First-principles data

HSE06 run on bixbyite Y₂O₃, Zr–Zr defect pair (Zr_Y–Zr_Y), defect charge -1, S = 1/2, Y positions (6 × O, d_avg = 2.28 Å) and (6 × O, d_avg = 2.28 Å), ~C1 point symmetry finished: net spin magnetization summed over all O sites = 0.35 electrons, net spin magnetization summed over all Y sites = 0.19 electrons, net spin magnetization summed over all Zr sites = 0.46 electrons